DFT results

- PtPbO3 (space group Cmcm, No. 63): LDA (remark: doubtful: the gap is so narrow that the bands may be inverted) direction-averaged hole mass m_h (harmonic mean) 0.760 m₀